Simulation summary

SnGe<sub>3</sub>S<sub>2</sub>Se<sub>2</sub> (No. 6)
functional: LDA
effective mass of electrons: 0.18 m_e